Q: What does r2SCAN meta-GGA give for a neutral vacancy on the Hg sublattice (V_Hg) in a sheet of HgI₂ (mercury diiodide) (simulation box of 24 atoms)?
A: The vertical distance between the top and bottom atoms is 6.601 Å and the maximum host-atom displacement Δr_max is 2.334 Å.

Q: What does r2SCAN meta-GGA give for a neutral vacancy on the Sb sublattice (V_Sb) (site 2 of 4) in a sheet of ordered Sb₂Se₁.₅Te₁.₅ (simulation box of 20 atoms)?
A: The vertical distance between the top and bottom atoms is 7.133 Å, the average nearest-neighbor outward relaxation at the defect site is -0.389 Å and the maximum host-atom displacement Δr_max is 2.317 Å.

Task: estimate the r2SCAN meta-GGA result for a neutral H vacancy in a sheet of VSe2H (48-atom cell).
Answer: vertical distance between the top and bottom atoms 3.378 Å, average nearest-neighbor outward relaxation at the defect site 0.089 Å and maximum host-atom displacement Δr_max 0.089 Å

Q: What does HSE06 hybrid DFT give for a neutral vacancy on the Se sublattice (V_Se) (site 4 of 5) in a sheet of Sn₄TiS₅Se₅ (simulation box of 30 atoms)?
A: The vertical distance between the top and bottom atoms is 3.496 Å, the average nearest-neighbor outward relaxation at the defect site is 0.124 Å and the maximum host-atom displacement Δr_max is 0.613 Å.

Task: estimate the GGA-PBEsol result for a neutral vacancy on the Se sublattice (V_Se) (next to 1 In and 2 Sb) in a sheet of InSbSe₃ (simulation box of 20 atoms).
Answer: vertical distance between the top and bottom atoms 6.893 Å, average nearest-neighbor outward relaxation at the defect site 0.013 Å and maximum host-atom displacement Δr_max 0.455 Å

Task: estimate the r2SCAN meta-GGA result for a neutral Te vacancy (site 3 of 9) in a sheet of Sc2Bi2Sb2Te9 (30-atom cell).
Answer: vertical distance between the top and bottom atoms 7.637 Å, average nearest-neighbor outward relaxation at the defect site -0.053 Å and maximum host-atom displacement Δr_max 0.210 Å

Q: What does r2SCAN meta-GGA give for a neutral Ta antisite on the Se site (Ta_Se) in a sheet of TaSe₂ (tantalum(IV) selenide) (simulation box of 36 atoms)?
A: The vertical distance between the top and bottom atoms is 3.817 Å, the average nearest-neighbor outward relaxation at the defect site is -0.039 Å and the maximum host-atom displacement Δr_max is 0.270 Å.

Q: What does GGA-PBEsol give for V substituting for Ti in a sheet of TiBr2 (8.33% V)?
A: The vertical distance between the top and bottom atoms is 3.764 Å, the mean distance between the dopant and its 8 nearest neighbours is 2.627 Å and the relative change in area per atom is -0.138 %.

Q: What does HSE06 hybrid DFT give for a neutral S vacancy (6-fold site) in a sheet of CaBi2S4 (28-atom cell)?
A: The vertical distance between the top and bottom atoms is 9.830 Å, the average nearest-neighbor outward relaxation at the defect site is -0.041 Å and the maximum host-atom displacement Δr_max is 0.231 Å.

Q: What does r2SCAN meta-GGA give for a neutral vacancy on the Te sublattice (V_Te) in a sheet of LaTe₂S (simulation box of 32 atoms)?
A: The vertical distance between the top and bottom atoms is 8.980 Å, the average nearest-neighbor outward relaxation at the defect site is -0.050 Å and the maximum host-atom displacement Δr_max is 0.074 Å.

Q: What does HSE06+D3 give for a 2D sheet of monoclinic SnTeS₄ (space group C2/m) (thickness of 5 layers) (remark: doubtful: the cell may not be fully relaxed)?
A: The vertical distance between the top and bottom atoms is 27.34 Å and the average interlayer spacing is 6.083 Å.

Q: What does r2SCAN meta-GGA give for a neutral vacancy on the Hf sublattice (V_Hf) in a sheet of hafnium zirconium titanium telluride (Hf₂ZrTiTe₈) (simulation box of 36 atoms)?
A: The vertical distance between the top and bottom atoms is 3.600 Å, the average nearest-neighbor outward relaxation at the defect site is 0.000 Å and the maximum host-atom displacement Δr_max is 0.295 Å.

Q: What does r²SCAN+D3(BJ) give for a sheet of CeH2P2O6 (space group P-3m1) (2 layers)?
A: The vertical distance between the top and bottom atoms is 11.54 Å.

Task: estimate the GGA-PBEsol result for a neutral vacancy on the Cd sublattice (V_Cd) in a sheet of cadmium manganese bromide (CdMn₂Br₆) (simulation box of 36 atoms).
Answer: vertical distance between the top and bottom atoms 3.099 Å, average nearest-neighbor outward relaxation at the defect site 0.046 Å and maximum host-atom displacement Δr_max 0.135 Å

Task: estimate the r2SCAN meta-GGA result for a neutral Se vacancy (site 3 of 4) in a sheet of Ta3WSe8 (36-atom cell).
Answer: vertical distance between the top and bottom atoms 3.654 Å, average nearest-neighbor outward relaxation at the defect site -0.139 Å and maximum host-atom displacement Δr_max 0.270 Å

Task: estimate the HSE06 hybrid DFT result for Br at the I position (Br_I) in a sheet of NbO₂I (25% Br-doped).
Answer: vertical distance between the top and bottom atoms 7.338 Å, mean distance between the dopant and its 3 nearest neighbours 2.767 Å and relative change in area per atom -0.856 %